formula, symmetry, case, functional, remark, result
V4Ru4Ir5, "I4/m, tetragonal", "(100) surface, 9.7 Å film", r2SCAN+SOC, doubtful: it includes the strain energy of another functional's geometry, surface energy 3.3 J/m2
CaCu2GeSe4, "I-42m, tetragonal", "(100) surface, 12.2 Å film", r2SCAN, -, surface energy 0.6 J/m2
Al2Si2O7, -, "slab model of the (010) surface, about 12 Å thick (on the ordered crystal's own axes), with In for the outermost Al", HSE06, -, calculated band gap 4.3 eV
Ti5Sb3, "P63/mcm, hexagonal", "hafnium on the titanium site (8-fold site), 1 in 20", r2SCAN, -, density of states within about 0.4 eV of the Fermi level 0.742 states/eV per atom; spin polarisation near the Fermi level 14.04 %; net spin moment of the cell 6.983 μB; largest spin moment on one atom 0.550 μB
KCa2O6I, "R3, rhombohedral", "cesium on the potassium site, 1 in 4", r2SCAN, -, lattice constant a 5.826 Å; lattice constant c 15.66 Å; mean distance from the doped site to its 3 nearest neighbours 2.685 Å; change in volume per atom 2.885 %
Pd6CuBi, P4/mmm, "Pb substituting for Bi, 1 in 4", r2SCAN, -, density of states within about 0.4 eV of the Fermi level 0.860 states/eV per atom
Sr2MnO3F, "P4/nmm, tetragonal", -, r2SCAN, not the ground state, lattice constant a 3.795 Å; lattice constant c 13.43 Å; density 5.105 g/cm³; mean distance to the nearest neighbour 2.175 Å; shortest distance between two atoms 1.922 Å
Rh2NiGe, "Fm-3m, cubic", "(110) surface, 6.2 Å film", PBEsol, -, surface energy 1.8 J/m2
ZrIr2, "I41/amd, tetragonal", "(001) surface, 18.5 Å film", MGGAC, -, density of states within about 0.2 eV of the Fermi level 0.658 states/eV per atom
IrN2, P21/c, "O substituting for N (site 2 of 2), 1 in 24", HSE06, doubtful: it includes the strain energy of another functional's geometry, substitution energy -0.1 eV
ScIn2S4, "Imma, orthorhombic", -, r2SCAN, -, lattice constant a 7.645 Å; lattice constant b 7.735 Å; lattice constant c 11.04 Å
Co2AgAl, P3m1, "(11-20) surface, 5.4 Å film", r2SCAN, -, mean distance to the nearest neighbour 2.429 Å; distance between the film's outermost nuclei 4.357 Å; shortest distance between two atoms 2.307 Å
CaPb, "P4/mmm, tetragonal", "(110) surface, 5.0 Å film", PBEsol, -, density of states within about 0.2 eV of the Fermi level 0.588 states/eV per atom
ZrTa5Ru6, "P2/m, monoclinic", "(001) surface, 20.4 Å film", rMS-RPBEl, doubtful: it includes the strain energy of another functional's geometry, surface energy 2.3 J/m2
CrIr7, Fm-3m, "Pd substituting for Ir (next to 12 Ir), 1 in 28", OFR2, doubtful, net spin moment of the cell 7.397 μB
Sc4HfCu5, P4/mmm, "(101) surface, 9.4 Å film", r2SCAN, -, work function 3.7 eV